When CdSe₄Zn (P2₁/c) is calculated with CHGNet 0.3.0+D3(BJ) (machine-learned potential), the volume is 22.2 Å³ per atom.